Calculated properties

Task: estimate the DFT-PBEsol result for baddeleyite-type NbNO.
Answer: minimum pair distance r_min around Nb sites 1.986 angstrom

Task: estimate the DFT-PBEsol result for NbAs2 (C2/m, #12) (started as C2/m).
Answer: minimum pair distance r_min around Nb sites 2.648 angstrom